DFT results

crystal	space group	system	method	remark	result
a-InGaZnO4 cooled at a rate of 3 × 10¹² K/s	-	O atom (bonded to 2 In and 1 Ga at 1.82 to 2.21 Å), pristine structure from quench run 2	LAK on r2SCAN geometries	such values missed their lab check; a learned potential made the glass	quadrupole coupling C_Q of ¹⁷O 4.35 MHz
Cu	Fm-3m	Mo on Cu's site at the intrinsic stacking fault on (111)	r²SCAN	-	Bader charge of Mo (on the site nearest the fault plane) 0.57 e; distance from Mo to its nearest atom (on the site nearest the fault plane) 2.567 Å; Bader charge of Mo (far from the fault) 0.56 e; distance from Mo to its nearest atom (far from the fault) 2.568 Å; relaxation volume (far from the fault) 5.6 Å³
single Mo atom adsorbed on the H-passivated Si(100)-2×1 surface with one H per dimer atom	-	-	r2SCAN+rVV10	the adatom is metastable, as it's lower once it enters or rearranges the surface; it lies within the top layers, so is no ordinary adatom	distance to the nearest Si atom (at its lowest site) 2.41 Å; height above the clean surface's outermost atom (at its lowest site) -2.56 Å; Bader charge (at its lowest site) 0.25 e; magnitude of its Hirshfeld spin moment (at its lowest site) 0.00 μB
gaseous SiPhF2	-	name: difluoro(phenyl)silicon	ωB97M-V//ωB97X-D3(BJ)	not checked against measurements	vertical ionization energy 8.24 eV; adiabatic ionization energy 6.96 eV; vertical electron affinity 1.25 eV; adiabatic electron affinity 1.99 eV; anion vertical detachment energy 2.64 eV
a-Al3O3N	-	reaction Al-O + H2O → Al-OH + H-O of one molecule with one Al-O bond, lowest value found among bonds of this type	PBE0-D3(BJ) on r2SCAN+rVV10 geometries	the same calculation in r2SCAN+rVV10 missed its lab check on reaction energies; a learned potential made the glass; the search is unsure in glasses with a metal	reaction energy (from the free gas and the empty glass, negative if favourable) -1.05 eV
clean (010)-oriented NiSi surface (Pnma convention, b shorter than a and c)	-	surface Ni atom (bonded to 5 Si, and to Al of the adsorbate; 0.1 Å below the adsorbate-free surface's top heavy atom) beside intact adsorbed AlMe2Cl, adsorbed at a surface density of 0.89 × 10¹⁴ per cm²	r2SCAN on r2SCAN+rVV10 geometries	the thin slab distorts; the surface is metastable, as it has a lower form; at best metastable, as a reacted form is lower	Bader charge of Ni (ground state) -0.70 e; Bader charge of Ni (with the core hole, counting its charge) -0.28 e
β-Si3N4	-	complex of P on the Si site and a N vacancy (P(Si)–V(N)), charge 0, on the N site with 3 Si at 1.73 to 1.74 Å, atom: Si with 3 N at 1.75 to 1.80 Å, 1.6 Å from the defect	PBEsol ΔSCF on r2SCAN geometries	such values missed their lab check; the frozen core may make Si's shifts 10 to 20% too large	core-level Si 2p binding-energy shift (relative to the perfect crystal) -0.59 eV
monoclinic (P21/c) ZrO2	-	clamped to the polar phase's (001) plane at -2% biaxial strain, in its own lowest orientation	r2SCAN+rVV10	-	mean Born effective charge of Zr 5.32 e; mean Born effective charge of O -2.66 e